When the gas-phase dissociative ionization e⁻ + GeH2I → GeHI⁺ + H + 2 e⁻ is calculated with r²SCAN-D4//ωB97X-D3(BJ) (remark: not checked against measurements), the thermochemical reaction threshold ΔE(0 K) is 10.85 eV. We ran ωB97M-V//ωB97X-D3(BJ) on the Br⁻ + GeF₃⁺ ion-pair channel of gas-phase GeF₃Br under electron impact (remark: not checked against measurements) and found that its thermochemical reaction threshold ΔE(0 K) is 10.17 eV. We ran B2GP-PLYP-D3(BJ)//ωB97X-D3(BJ) on the gas-phase ion-pair formation e⁻ + C3F6 → C2F3⁻ + CF3⁺ + e⁻ (parent molecule: hexafluoropropene) (remark: not checked against measurements) and found that its thermochemical reaction threshold ΔE(0 K) is 11.37 eV. We ran CCSD(T)//ωB97X-D3(BJ) on the gas-phase dissociative electron attachment e⁻ + ZrCpH2 → ZrCpH + H⁻ (remark: not checked against measurements) and found that its thermochemical reaction threshold ΔE(0 K) is 2.26 eV. We ran PBE0-D3(BJ)//ωB97X-D3(BJ) on the gas-phase dissociative electron attachment e⁻ + In(CH2Ph)Cl2 → In(CH2Ph)Cl + Cl⁻ (remark: not checked against measurements) and found that its thermochemical reaction threshold ΔE(0 K) is 0.16 eV. We ran B2GP-PLYP-D3(BJ)//ωB97X-D3(BJ) on the gas-phase dissociative ionization e⁻ + IrCl3(OH) → IrCl2(OH)⁺ + Cl + 2 e⁻ (remark: not checked against measurements) and found that its thermochemical reaction threshold ΔE(0 K) is 11.33 eV. When the gas-phase dissociative ionization e⁻ + ZnMe(StBu) → ZnMe⁺ + StBu + 2 e⁻ is calculated with B2GP-PLYP-D3(BJ)//ωB97X-D3(BJ) (remark: not checked against measurements), the thermochemical reaction threshold ΔE(0 K) is 10.70 eV. We ran PBE0-D3(BJ)//ωB97X-D3(BJ) on the gas-phase dissociative electron attachment e⁻ + GaH2Ph → GaHPh + H⁻ (remark: not checked against measurements) and found that its thermochemical reaction threshold ΔE(0 K) is 2.73 eV. We ran B2GP-PLYP-D3(BJ)//ωB97X-D3(BJ) on dissociative electron attachment to gas-phase V(O)H₃ yielding H⁻ and V(O)H₂ (remark: not checked against measurements) and found that its thermochemical reaction threshold ΔE(0 K) is 1.82 eV. When the gas-phase dissociative electron attachment e⁻ + ZrF3(OH) → ZrF2(OH)⁻ + F is calculated with ωB97M-V//ωB97X-D3(BJ) (remark: not checked against measurements), the thermochemical reaction threshold ΔE(0 K) is 5.99 eV. We ran PBE0-D3(BJ)//ωB97X-D3(BJ) on the gas-phase dissociative ionization e⁻ + IrHF → IrF⁺ + H + 2 e⁻ (remark: not checked against measurements; a ground state's spin is unsure) and found that its thermochemical reaction threshold ΔE(0 K) is 12.20 eV. We ran r²SCAN-D4//ωB97X-D3(BJ) on the gas-phase ion-pair formation e⁻ + SiMe(OEt)2 → Si(OEt)2⁺ + CH3⁻ + e⁻ (remark: not checked against measurements) and found that its thermochemical reaction threshold ΔE(0 K) is 9.94 eV. When the gas-phase dissociative electron attachment e⁻ + InF(NH2)2 → InF(NH2)⁻ + NH2 is calculated with ωB97M-V//ωB97X-D3(BJ) (remark: not checked against measurements), the thermochemical reaction threshold ΔE(0 K) is 0.60 eV. When the gas-phase ion-pair formation e⁻ + Ga(SiMe3)Cl2 → GaCl2⁻ + SiMe3⁺ + e⁻ is calculated with r²SCAN-D4//ωB97X-D3(BJ) (remark: not checked against measurements), the thermochemical reaction threshold ΔE(0 K) is 6.32 eV. We ran ωB97M-V//ωB97X-D3(BJ) on the gas-phase dissociative electron attachment e⁻ + Al(iPr)3 → Al(iPr)2 + iPr⁻ (remark: not checked against measurements) and found that its thermochemical reaction threshold ΔE(0 K) is 3.39 eV. When the gas-phase dissociative electron attachment e⁻ + PH2Me → PHMe + H⁻ is calculated with CCSD(T)//ωB97X-D3(BJ) (remark: not checked against measurements), the thermochemical reaction threshold ΔE(0 K) is 2.70 eV.